First-principles data

ordered In0.75Ga0.25Se0.75S0.25, sheet, +1.2% biaxial strain in its plane
functional: HSE06@PBE
E_vac − E_CBM: 4.01 eV

WTiIr2Co4 (Amm2, orthorhombic)
functional: PET-OMat-S (machine-learned potential)
formation energy from the elements: -0.32 eV per atom

ordered In0.25Ga0.75Te0.25Se0.75 (P3m1, trigonal), +1% uniaxial strain along [11-20]
functional: PET-OMat-S+D3(BJ) (machine-learned potential)
cell volume per atom: 27.1 Å³/atom

LiNiGa2 (Fm-3m, cubic)
functional: vdW-DF2
cell volume per atom: 14.7 Å³/atom